Computed values

| Formula | System | Theory | Remark | Result |
|---|---|---|---|---|
| β-Si3N4(0001) surface terminated with 6.0 NH2 and 6.0 NH per nm² | band of the rock of NH2 bonded to Si (5 modes per cell) at the reacting site before the step Mo(CO)6 → Mo(CO)5* + CO, 1.5 nm² cell | rev-vdW-DF2 | not checked against measurements | infrared intensity per cell for polarization perpendicular to the surface 7.5 km/mol |
| α-cristobalite SiO2(101) surface with 4.9 single silanol groups per nm² | band of the symmetric Si-H stretch of SiH2 bonded to Cl and O (one mode per cell) at the reacting site after the step O-SiMe3* + SiH2Cl2 → O-SiH2Cl* + SiMe3Cl (earlier: SiMe3(NMe2) binds at O-H and loses NMe2 as HNMe2), 1.6 nm² cell | DFT-PBEsol | not checked against measurements; the product may have lower forms; rough, from few k-points | total in-plane IR intensity per cell (both components added) 60 km/mol |
| hydroxylated α-Al2O3(0001) with a bridging OH density of 15.3 nm⁻² | band of the bend of OH bonded to two Al (the 5th highest in wavenumber of 7 such; 2 modes per cell) at the reacting site before the step O-H* + (O)2MoF4* → (O)3MoF3* + HF (earlier: MoF6 binds at O-H and loses F as HF, then the grafted group loses F as HF to another O-H), 1.4 nm² cell | DFT-PBEsol | not checked against measurements; less sure, as it couples to atoms that were held; rough, from few k-points | total in-plane IR intensity per cell (both components added) 520 km/mol |
| AlN(10-10) with all Al on-top sites singly occupied by NH2 and all N on-top sites by H | band of the bend of NH bonded to three Al (the highest in wavenumber of 3 such; one mode per cell) at the reacting site after the step N-H* + N-Hf(NH2)3* → (N)2Hf(NH2)2* + NH3 (earlier: HfCl4 binds at N-H and loses Cl as HCl, then NH3 replaces the grafted group's Cl with NH2, releasing HCl (three times)), 0.9 nm² cell | rev-vdW-DF2 | not checked against measurements; the product may have lower forms | infrared intensity per cell for polarization perpendicular to the surface 0.0 km/mol |
| hydroxylated monoclinic HfO2(-111), with 2.3 terminal OH and 2.3 bridging OH per nm² | band of the antisymmetric C-H stretch of CH3 bonded to S (2 modes per cell) at the reacting site after the step OH* + MeSO3H → O3SMe* + H2O, 1.3 nm² cell | DFT-PBEsol | not checked against measurements; the product may have lower forms; rough, from few k-points | total in-plane IR intensity per cell (both components added) 1.4 km/mol |
| bare Ru(0001) surface | band of the bend of CH bonded to two C and two Ru (mixed with the bend of CH bonded to two C and Ru; C-C stretch of CH bonded to two C and Ru; the 2nd highest in wavenumber of 3 such; one mode per cell) at the reacting site after the step RuCp2 → C10H9Ru* + H* (RuCp2 dissociates at a C-H bond of a ring), 1.0 nm² cell | r²SCAN+rVV10 | not checked against measurements; the product may have lower forms | infrared intensity per cell for polarization perpendicular to the surface 0.0 km/mol |
| uncovered GaN(10-10) | band of the rock of CH3 bonded to N (the highest in wavenumber of 3 such; one mode per cell) at the reacting site after the step SiMe3(NMe2) → SiMe3* + NMe2*, 1.0 nm² cell | rev-vdW-DF2 | not checked against measurements; the product may have lower forms | infrared intensity per cell for polarization perpendicular to the surface 5.0 km/mol |
| OH/H-terminated Si(100)-(2×1) (one of each per dimer, all OH on the same side of the dimer row) | band of the skeletal bend at Mo bonded to four O (mixed with the motion of the slab's own bonds; one mode per cell) at the reacting site after the step O-H* + O-MoO2Cl* → (O)2MoO2* + HCl (earlier: MoO2Cl2 binds at O-H and loses Cl as HCl), 1.2 nm² cell | DFT-PBEsol | not checked against measurements; the product may have lower forms; less sure, as it couples to atoms that were held; rough, from few k-points | total in-plane IR intensity per cell (both components added) 1.7 km/mol |
| bare Mo(110) surface | band of the symmetric stretch of H bonded to Mo and Si (mixed with the antisymmetric stretch of H bonded to Mo and Si; 2 modes per cell) at the reacting site after the step SiH4 → SiH3* + H*, 1.1 nm² cell | r²SCAN+rVV10 | not checked against measurements; the product may have lower forms | infrared intensity per cell for polarization perpendicular to the surface 20 km/mol |
| bare buckled-dimer Ge(100)-p(2×2) surface | band of the symmetric C-H stretch of CH2 bonded to C and N (the lower in wavenumber of 2 such; one mode per cell) at the reacting site after the step Hf(NEtMe)4 → Hf(NEtMe)3* + NEtMe*, 1.3 nm² cell | DFT-PBEsol | not checked against measurements; another conformer than in r2SCAN+rVV10; the product may have lower forms | infrared intensity per cell for polarization perpendicular to the surface 22 km/mol |
| InGaZnO4 (amorphous, surface OH: 6.9 nm⁻²) | band of the O-H stretch of weakly hydrogen-bonded OH bonded to Ga (one mode per cell) at the reacting site before the step O-H* + O-SiH2(NHtBu)* → (O)2SiH2* + tBuNH2 (earlier: SiH2(NHtBu)2 binds at O-H and loses NHtBu as tBuNH2), 1.2 nm² cell | DFT-PBEsol | not checked against measurements; one small patch, and a learned potential made the glass | infrared intensity per cell for polarization perpendicular to the surface 25 km/mol |
| bare Ir(111) surface | band of the umbrella of CH3 bonded to N (mixed with the antisymmetric deformation of CH3 bonded to Si; 2 modes per cell) at the reacting site before the step SiMe3* → SiMe2* + Me* (earlier: SiMe3(NMe2) dissociates at its bond to NMe2), 1.0 nm² cell | r²SCAN+rVV10 | not checked against measurements | infrared intensity per cell for polarization perpendicular to the surface 4.0 km/mol |
| bare Al(111) surface | band of the C-C stretch of CH bonded to two C and Ru (the lower in wavenumber of 2 such; one mode per cell) at the reacting site after the step RuCp2 → Ru(C5H5)* + C5H5*, 1.1 nm² cell | r²SCAN+rVV10 | not checked against measurements; the product may have lower forms | infrared intensity per cell for polarization perpendicular to the surface 2.9 km/mol |